First-principles data

At the r2SCAN+rVV10 level, the reaction Ru(EtCp)2 → C14H17Ru* + H* (by C-H scission; Ru(EtCp)2 = bis(ethylcyclopentadienyl)ruthenium) at a full inhibitor layer of pinacolborane (bound by HBpin → BC6H12O2* + ½ H2; 2.5 per nm²), less one molecule per cell, on clean ruthenium (0001) surface (A = 1.57 nm² per cell) (remark: an unconfirmed saddle) shows a Bader charge of the reacting Ru atom at the transition state of 0.09 e, a Bader charge of the reacting C atom at the transition state of -0.23 e and a Bader charge of the reacting H atom at the transition state of 0.02 e.

At the transition-state theory on rev-vdW-DF2//r2SCAN+rVV10 level, dicarbonyl(cyclopentadienyl)(ethyl)ruthenium adsorbed on a full inhibitor layer of acetic acid (bound by AcOH + OH* → C2H3O2* + H2O; 3.4 per nm²) on amorphous SiO$_{2}$ with 4.1×10¹⁴ OH/cm² (1.45 nm² periodic slab, gas held at 10 Pa) (remark: not checked against measurements; one patch of a glass that a learned potential made; the slab has a lower form; with estimated vibrations) shows a log10 of the equilibrium fractional coverage by the intact molecule, ignoring reactions (250 °C) of -8.6.

At the transition-state theory on HSE06-D3(BJ)//r2SCAN+rVV10 level, the reaction O-H* + Ru(tmm)(CO)3 → O-Ru(CO)3(tmm·H)* (Ru(tmm)(CO)3 = tricarbonyl(trimethylenemethane)ruthenium) at a full inhibitor layer of pyridine (bound by pyridine → C5H4N* + H*; 2.0 per nm²), less one molecule per cell, on amorphous MoO$_{3}$ surface bearing 4.1 OH groups per square nanometer, a model of the native oxide on Mo metal (1.46 nm² periodic slab, gas held at 10 Pa) (remark: not checked against measurements; a structure isn't fully relaxed; from a constrained structure, not a true saddle; one patch of a glass that a learned potential made; with estimated vibrations) shows a Arrhenius activation energy of the reaction from the adsorbed state (250 °C) of 0.88 eV, a log10 of the rate constant of the reaction from the adsorbed state in s⁻¹ (250 °C) of 4.7, a log10 of the reverse rate constant in s⁻¹ (250 °C) of 7.3 and a log10 of the forward rate per site in s⁻¹, ignoring the reverse reaction (250 °C) of -2.2.

At the r2SCAN+rVV10 level, the reaction O-H* + HfCl4 → O-HfCl3* + HCl at a full inhibitor layer of (dimethylamino)trimethylsilane (bound by SiMe3(NMe2) + H* → SiC3H9* + C2H7N; 3.4 per nm²), less one molecule per cell, on Si(100)-(2×1) with one Si–OH and one Si–H per dimer and all Si–OH sites along the same edge of the row (A = 1.18 nm² per cell) (remark: not checked against measurements; from a constrained structure, not a true saddle) shows a transition-state energy (relative to the separated reactants) of 0.03 eV, an activation barrier (from the adsorbed state) of 1.02 eV and a shift of the transition-state energy by the inhibitor (inhibited less uninhibited surface, each at its best site) of 0.60 eV.